Calculated properties

When the (110) surface of In3Te in Pnma (8.8 Å film) is calculated with r2SCAN (remark: doubtful: it includes the strain energy of another functional's geometry), the specific surface energy is 0.28 J/m².
When the (101) surface of AuCu in No. 141 (thickness t = 10.3 Å) is calculated with vdW-DF3-opt2 (remark: doubtful: it includes the strain energy of another functional's geometry), the specific surface energy is 1.62 J/m².
We ran MACE-MPA-0 (machine-learned potential) on the (112̄0) surface of Ga₃Al₂P₄Sb in No. 160 (thickness t = 5.9 Å) and found that its specific surface energy is 0.64 J/m².
We ran vdW-DF2 on the (001) surface of Sc₂Zr₃C₄ in No. 12 (thickness t = 14.1 Å) (remark: doubtful: it includes the strain energy of another functional's geometry) and found that its specific surface energy is 1.41 J/m².
We ran r2SCAN on the (010) surface of MgMnBi₂S₄Cl₂ in No. 12 (thickness t = 7.7 Å) (remark: not the ground state) and found that its specific surface energy is 0.41 J/m².
When the (101̄0) surface of FeIrGa in No. 189 (thickness t = 10.3 Å) is calculated with HSE06 (remark: doubtful: it includes the strain energy of another functional's geometry), the specific surface energy is 1.96 J/m².
When the (100) surface of CaZnP in No. 12 (thickness t = 9.6 Å) is calculated with WC (remark: doubtful: it includes the strain energy of another functional's geometry), the specific surface energy is 1.04 J/m².
We ran optPBE-vdW on the (100) surface of TiIr₅ in No. 65 (thickness t = 7.6 Å) (remark: doubtful: it includes the strain energy of another functional's geometry) and found that its specific surface energy is 3.07 J/m².
When the (11-20) surface of BaZrO3 in R-3c (11.8 Å film) is calculated with PET-OMAD-S (machine-learned potential), the specific surface energy is 1.20 J/m².
In experiments on GaP (F-43m), the surface energy is 2.6 J/m² (single crystal, (100) face, indentation bend fracture). When the (112̄0) surface of wurtzite GaP in No. 186 (thickness t = 7.7 Å) is calculated with r2SCAN, the specific surface energy is 0.80 J/m².
We ran PBEsol+D3 on the (001) surface of Rb₂CdF₄ in No. 139 (thickness t = 6.9 Å) and found that its specific surface energy is 0.34 J/m².
We ran PBEsol+D3(BJ) on the (112̄0) surface of Na₃LaCl₆ in No. 148 (thickness t = 3.5 Å) (remark: doubtful: it includes the strain energy of another functional's geometry) and found that its specific surface energy is 0.35 J/m².
When the (100) surface of La4HfAs5 in I4 (18.8 Å film) is calculated with optB88-vdW (remark: doubtful: it includes the strain energy of another functional's geometry), the specific surface energy is 1.08 J/m².
Experimentally, MgO (Fm-3m) has a mean surface energy of 1 J/m² (298 K). We ran HSE06 on the (112̄0) surface of MgO in No. 186 (thickness t = 6.5 Å) and found that its specific surface energy is 1.41 J/m².
We ran LDA on the (112̄0) surface of HfTa₂NbN₄ in No. 156 (thickness t = 7.5 Å) (remark: doubtful: it includes the strain energy of another functional's geometry) and found that its specific surface energy is 3.21 J/m².
When the (112̄0) surface of Ag₄Cu₃Al in No. 160 (thickness t = 5.6 Å) is calculated with SG4 (remark: doubtful: it includes the strain energy of another functional's geometry), the specific surface energy is 1.29 J/m².